r2SCAN+rVV10 predicts that the reaction B-N + HBr → B-Br + H-N of one molecule with one B-N bond in amorphous SiBCN with 8% H (modelled as Si28B24N54C8H10) (at one 1.47 Å bond picked for a low product, with the attacked B bonded to 3 N, and the leaving N to 3 B at angles of 96° and 118° to the bond, with the molecule beside it, before it reacts) (remark: the glass is a bond-switching model) has a QTAIM charge of the attacked B center of 2.28 e, a q_Bader(leaving N) of -2.25 e, a Bader charge on the Br atom of the molecule of -0.15 e and an AIM charge on the hydrogen atom being transferred of 0.16 e.